Computed values

At the DFT (r2SCAN) level, Pb2ClF5 (I4mm) (remark: doubtful: the cell and its end members may not have kept one structure) shows a formation energy referenced to the Fm-3m phases of PbF3 and PbCl3 of -6.361 meV/atom.
According to PET-MAD-S 1.6 (machine-learned potential), tetragonal PbCl2F (No. 139) (remark: doubtful: the cell and its end members may not have kept one structure) has a formation energy referenced to the Fm-3m phases of PbF3 and PbCl3 of -2.611 meV/atom.